First-principles data

We ran SevenNet-0 (machine-learned potential) on zircon (ZrSiO4) (+2% isotropic strain within the (110) plane) and found that its strain energy is 8.280 meV per atom and its average in-plane stress (σxx + σyy)/2 (tensile > 0) is 5.822 GPa.

We ran MACE-MPA-0 (machine-learned potential) on tetragonal BaPbAl4S8 (#89) ((100) biaxial strain, ε∥ = +3%, ε⊥ = 0) and found that its strain energy is 12.62 meV per atom and its average in-plane stress (σxx + σyy)/2 (tensile > 0) is 2.479 GPa.

When Sn2GeSi (R-3m) (+2.4% biaxial strain in the (11-20) plane) is calculated with DFT (r2SCAN) (remark: doubtful), the strain energy is 10.45 meV per atom.

We ran DFT (PBEsol) on rhombohedral In6AlP5Sb2 (#160) (+1.2% isotropic strain within the (0001) plane) and found that its strain energy is 2.804 meV per atom and its average in-plane stress (σxx + σyy)/2 (tensile > 0) is 1.378 GPa.

We ran SevenNet-l3i5 (machine-learned potential) on Ge5Si4C (Imm2) (+0.5% biaxial strain in the (001) plane) and found that its strain energy is 0.317 meV per atom and its average in-plane stress (σxx + σyy)/2 (tensile > 0) is 0.521 GPa.

When tetragonal ZrTiZnGa (#119) ((001) biaxial strain, ε∥ = -3.6%, ε⊥ = 0) is calculated with PET-OMat-S (machine-learned potential), the strain energy is 33.73 meV per atom and the average in-plane stress (σxx + σyy)/2 (tensile > 0) is -9.393 GPa.

When Hf2CoSi2 (C2/m) (+3% biaxial strain in the (001) plane) is calculated with SevenNet-0 (machine-learned potential), the strain energy is 19.39 meV per atom and the average in-plane stress (σxx + σyy)/2 (tensile > 0) is 6.340 GPa.

We ran SevenNet-0 (machine-learned potential) on tetragonal MgSc2Fe (#123) (-2% isotropic strain within the (001) plane) and found that its strain energy is 4.816 meV per atom and its average in-plane stress (σxx + σyy)/2 (tensile > 0) is -1.933 GPa.

When hexagonal ScNi3Ga2 (#194) (uniaxially strained by -3% along [0001], zero transverse strain) is calculated with PET-OMat-S (machine-learned potential), the strain energy is 7.508 meV per atom and the uniaxial stress (tension positive) is -6.036 GPa.

We ran PET-OMAD-S (machine-learned potential) on hexagonal tantalum(III) nitride (#189) (applied [1-100]–[11-20] shear of +2.4%) and found that its strain energy is 3.032 meV per atom and its shear stress σs is 3.488 GPa.

When orthorhombic YSc3In2N6 (#38) (-1.2% isotropic strain within the (001) plane) is calculated with DFT (PBEsol), the strain energy is 4.081 meV per atom and the average in-plane stress (σxx + σyy)/2 (tensile > 0) is -4.382 GPa.

We ran DFT (PBEsol) on CsHgN3O6 (R3) (-4.5% biaxial strain in the (0001) plane) and found that its strain energy is 9.078 meV per atom and its average in-plane stress (σxx + σyy)/2 (tensile > 0) is -2.075 GPa.

We ran CHGNet 0.3.0 (machine-learned potential) on monoclinic CrWN2 (#8) (-1.5% isotropic strain within the (001) plane) and found that its strain energy is 2.527 meV per atom and its average in-plane stress (σxx + σyy)/2 (tensile > 0) is -3.073 GPa.

We ran SevenNet-0 (machine-learned potential) on monoclinic ordered Y3Sc0.5In0.5N4 (#12) (+2% isotropic strain within the (001) plane) and found that its strain energy is 10.43 meV per atom and its average in-plane stress (σxx + σyy)/2 (tensile > 0) is 5.772 GPa.

When Ba2UP2O10 (C2/m) (+2.25% biaxial strain in the (100) plane, other dimensions held) is calculated with DFT (PBEsol), the strain energy is 4.803 meV per atom and the average in-plane stress (σxx + σyy)/2 (tensile > 0) is 2.071 GPa.

We ran DFT (PBEsol) on trigonal Rb2CuNiCl6 (#164) (+2% isotropic strain within the (0001) plane) (remark: doubtful) and found that its strain energy is 2.221 meV per atom and its average in-plane stress (σxx + σyy)/2 (tensile > 0) is 0.780 GPa.